{"formula": "bare Ni(111)", "case": "surface Ni atom (bonded to 9 Ni, and to Cl of the adsorbate; level with the adsorbate-free surface's top heavy atom; one of 3 alike) beside the adsorbed product of the step MoO2Cl2 → MoO2Cl* + Cl*, coverage 1.20 per nm²", "xc": "RPBE ΔSCF on r2SCAN+rVV10 geometries", "remark": "its lab check passed, but had no case like this; the product may have lower forms; about the mean of a spin-split line", "ΔEB(Ni 2p3/2) relative to the substrate line [eV]": -0.24}